1. Sc2O3 (R3m): MACE-MPA-0+D3(BJ) (machine-learned potential) energy of formation -3.64 eV per atom [experiment: Sc2O3 (Ia-3): formation enthalpy -1910.6 kJ/mol]
2. MoZr2Li (P4/mmm): WC (remark: doubtful: it includes the strain energy of another functional's geometry) energy of formation 0.10 eV per atom